Calculated properties

Ga2Ir2Fe2NbZr (#115) was studied in r2SCAN meta-GGA, where its DOS within ~0.2 eV of E_F equals 0.302 states/eV per atom, its electron spin polarization in an energy window around E_F equals 72.56 % and its highest spin magnetic moment among all atomic sites equals 0.880 μB.
Within r²SCAN+SOC, PbPd7Sb2 (#69) is found to have a DOS within ~0.2 eV of E_F of 0.304 states/eV per atom.
PdGeSe4 (#10) was studied in rev-vdW-DF2, where its DOS within ~0.2 eV of E_F equals 0.291 states/eV per atom.
MoP2 (molybdenum diphosphide) (#36) (+1.6% biaxial strain in (001), no Poisson relaxation) was studied in HSE06 hybrid DFT, where its DOS within ~0.2 eV of E_F equals 0.126 states/eV per atom, its strain energy E_s equals 10.98 meV per atom and its ⟨σ_∥⟩ (tension positive) equals 7.321 GPa.
Pd (Fm-3m) was studied in LAK, where its DOS within ~0.2 eV of E_F equals 2.336 states/eV per atom, its mean carrier speed at the Fermi energy equals 2.623 10⁵ m/s and its total energy with respect to the body-centered cubic phase equals -30.39 meV per atom.
ordered Ta0.5Nb0.5W3 (#123) (+3% biaxial strain in (001), no Poisson relaxation) was studied in DFT (PBEsol) (remark: doubtful: the k-mesh, or the interpolation on it, may be too coarse), where its DOS within ~0.2 eV of E_F equals 0.383 states/eV per atom.
Mn7Ge (Fm-3m) was studied in DFT (PBEsol) (remark: doubtful), where its DOS within ~0.2 eV of E_F equals 1.229 states/eV per atom, its electron spin polarization in an energy window around E_F equals 14.98 % and its highest spin magnetic moment among all atomic sites equals 1.665 μB.
D022 vanadium trialuminide (#139) (under +3.6% shear between [100] and [001]) was studied in HSEsol, where its DOS within ~0.2 eV of E_F equals 0.118 states/eV per atom.